First-principles data

HISS predicts that Zr4IrRhCo2 (Amm2) has a computed band gap of 0.00 eV.